We ran r²SCAN on tetragonal OPYZn (P4/nmm) and found that its zz component of the Y electric-field-gradient tensor in its principal axis system is 8.12 ×10²¹ V/m², its yttrium electric field gradient (EFG) asymmetry parameter is 0.00, its zz component of the Zn electric-field-gradient tensor in its principal axis system is -0.69 ×10²¹ V/m², its zinc electric field gradient (EFG) asymmetry parameter is 0.00, its magnitude of the Zn quadrupole coupling constant is 2.04 MHz and its Zn NQR frequency ν_NQR (highest line) is 0.613 MHz.
When monoclinic Br₈In₄K₃ (C2/m) is calculated with r2SCAN+rVV10, the separation of the two highest valence bands in the VBM spin channel is 0.32 eV.
When monoclinic As₂OSr₄ (P2₁/m) is calculated with r2SCAN+rVV10, the atomic volume is 29 Å³ per atom.
When orthorhombic LaSe₄Sn₂ (Cmcm) is calculated with r2SCAN+rVV10, the optical absorption per unit volume of a small spherical particle in water between 400 and 700 nm is 8.8 μm²/μm³ and the optical absorption per unit volume of a small spherical particle in water between 700 and 1350 nm is 2.3 μm²/μm³.
When Ca4N2Se (Cmcm) is calculated with r²SCAN, the r2SCAN gap without SOC is 1.25 eV.
We ran r²SCAN on trigonal La₂PdPt₃Sn₂ (P3m1) and found that its density of states at the Fermi level with spin-orbit coupling is 0.54 per eV per atom.
When triclinic AgCaF₅ (P-1) is calculated with r²SCAN, the hole effective mass at 11 degrees from the direction perpendicular to the ab plane is 10 m0 and the mh* at 10° from [1−10] is 25 m0.
When orthorhombic CCa₂GaNi₂ (Immm) is calculated with r²SCAN, the elastic stiffness C11 is 175 GPa, the elastic stiffness C12 is 76.9 GPa, the elastic stiffness C13 is 36.5 GPa, the elastic stiffness C22 is 236 GPa, the elastic stiffness C23 is 21.2 GPa and the elastic stiffness C33 is 114 GPa.
We ran r2SCAN+rVV10 on tetragonal Br₆HgPdRb₂ (I4/mmm) and found that its electron band mass is 0.40 m0.
When monoclinic Ag₂F₈Pd (C2/m) is calculated with HSE, the largest absolute integrated magnetization in any Ag atomic sphere is 0.59 Bohr magnetons and the largest absolute integrated magnetization in any F atomic sphere is 0.14 Bohr magnetons.
We ran r2SCAN+rVV10 on tetragonal BaBiCdF (P4/nmm) and found that its modulus of rigidity (G) is 21.1 GPa, its Young's modulus of elasticity is 54.3 GPa, its negative ratio of transverse to axial strain is 0.29, its crystallographic density Dx is 7.54 g/cc, its inverse volume compressibility is 40.9 GPa and its elastic anisotropy index Aᵁ is 0.77.
When trigonal Br₃Cl₃INb₃Se (P3m1) is calculated with r²SCAN, the r2SCAN gap without SOC is 0.96 eV.